DFT results

Formula & Space group & System & Method & Remark & Result \\
\hline
monoclinic HfO₂ & No. 14 & F-on-O substitution next to a Lu-on-Hf substitution, O site with 3 Hf ligands, mean bond length 2.08 Å, net spin moment 1 μB when the charge is +1 and 0 μB when it is 0 & HSE06 & the host itself traps this carrier about as well & ε(+/0) − E_v 0.24 eV; E_c − ε(+/0) 5.48 eV \\
a rearranged form of amorphous SiO2 with OH, after adsorbing 1.4 HF per nm² & - & 1.45 nm² cell & HSE06//r2SCAN+rVV10 & a rebuilt layer, which a real surface needn't reach; one patch of a glass that a learned potential made & vacuum-referenced CBM projected on the upper half of the slab -2.10 eV \\
Ge-I & - & substitutional Bi impurity next to a substitutional Si impurity, at the measured lattice, charge +1, C3v symmetry, local vibrational mode: the highest of 2, 2-fold degenerate & r2SCAN & - & wave number within the harmonic approximation 393 cm⁻¹; harmonic wavenumber for a supercell of 64 lattice sites with single-k-point sampling 400 cm⁻¹; wavenumber ν̃ in the harmonic approximation (Si-30 replacing Si-28 on the defect's Si site) 382 cm⁻¹ \\